Calculated properties

With r²SCAN+rVV10, we obtain for CsK₂Sb₂Br₉ (P3̄m1) a computed energy band gap of 1.92 eV.
Calculations on Nb2SbO7F (Cmmm) with HSE06 yield a computed energy band gap of 3.17 eV.
Calculations on C₃H₄N₄ (P2₁/c) with HSE06 yield a computed energy band gap of 3.54 eV.
Calculations on Na5LiBr6 (C2/m) with HSE06 yield a computed energy band gap of 5.57 eV.
Calculations on C₂H₈N₄O₄Se (P1̄) with HSE06 yield a computed energy band gap of 5.78 eV.
With HSE06, we obtain for Ca2Ge2Si (C2/m) a computed energy band gap of 0.00 eV.
Calculations on PbThF₆ (P2/c) with HSE06 yield a computed energy band gap of 7.14 eV.
Calculations on Sc₃AsP₂ (P3̄m1) with HSE06 yield a computed energy band gap of 0.00 eV.